rhombohedral NaGaIn2I6 (R-3)
functional: PBEsol
bulk modulus: 13 GPa

hexagonal Hf4AlPC2 (P-6m2)
functional: HSE06
bulk modulus: 161 GPa

trigonal AuPt2 (P-3m1)
functional: PET-OMAD-S (machine-learned potential)
bulk modulus: 230 GPa

orthorhombic Ti3Ta2NbV3Ru3 (Cmm2)
functional: PET-OMat-S (machine-learned potential)
bulk modulus: 186 GPa

orthorhombic SrSnSSe (Pmm2)
functional: PBEsol
bulk modulus: 44 GPa

hexagonal Ni2Si3 (P63/mmc)
functional: r2SCAN
bulk modulus: 172 GPa

B2 LiHg
functional: PBEsol
bulk modulus: 39 GPa

WPt2S2Se4 (P3m1)
functional: rVV10
bulk modulus: 46 GPa

hexagonal YAgAl (P-6m2)
functional: PET-OMAD-S (machine-learned potential)
bulk modulus: 74 GPa

tetragonal ZrIr2In (I4/mmm)
functional: PET-OMAD-S (machine-learned potential)
bulk modulus: 202 GPa

tetragonal NaCdP (P4/nmm)
functional: PBEsol
bulk modulus: 42 GPa

monoclinic Rb2InScS4 (P2/m)
functional: PBEsol
bulk modulus: 49 GPa

orthorhombic Sc2S2Se (Immm)
functional: PET-OMAD-S (machine-learned potential)
bulk modulus: 54 GPa

hexagonal CoSnO2 (P63/mmc)
functional: HSE06
bulk modulus: 171 GPa

Hf2Ta2Al3 (P6/mmm)
functional: PBEsol
bulk modulus: 149 GPa

LaTeSe2O (P4/nmm)
functional: SevenNet-l3i5 (machine-learned potential)
bulk modulus: 57 GPa

cubic TiMnRhGe (F-43m)
functional: PBEsol
bulk modulus: 227 GPa

monoclinic Ag2HgSiSTe3 (Cm)
functional: PET-OMAD-S (machine-learned potential)
bulk modulus: 30 GPa

tetragonal Pd2RhAl (P4/mmm)
functional: HISS
bulk modulus: 202 GPa

triclinic Ru3As7P5 (P1)
functional: SevenNet-l3i5 (machine-learned potential)
bulk modulus: 123 GPa

orthorhombic SrLiIn4Pd2 (Immm)
functional: PET-OMat-S (machine-learned potential)
bulk modulus: 53 GPa

monoclinic Ag2Ga2SeTe3 (C2)
functional: PBEsol
bulk modulus: 51 GPa

AuInSn2 (P4mm)
functional: PET-OMAD-S (machine-learned potential)
bulk modulus: 61 GPa

MgCdSi2As4 (I-4)
functional: PET-MAD-S 1.6+D3(BJ) (machine-learned potential)
bulk modulus: 64 GPa

cubic NbRuBi (F-43m)
functional: LDA
bulk modulus: 177 GPa

CoSnCl5F (P1)
functional: r2SCAN
bulk modulus: 34 GPa

Au2HgCl3I (P1)
functional: PBEsol
remark: doubtful: it relaxed to a cell whose proportions differ from the given one's by over 8%
bulk modulus: 6 GPa

HfMoN2 (P-6)
functional: PBEsol
bulk modulus: 289 GPa

KLiMgSe2 (I-4m2)
functional: MACE-MPA-0+D3(BJ) (machine-learned potential)
bulk modulus: 30 GPa

Mg3CdSe4 (P-43m)
functional: PBEsol
bulk modulus: 49 GPa

KNaO6At2 (R3)
functional: PET-MAD-S 1.6 (machine-learned potential)
bulk modulus: 45 GPa

monoclinic Na2Li2ZrO4 (C2/m)
functional: MACE-MPA-0 (machine-learned potential)
bulk modulus: 61 GPa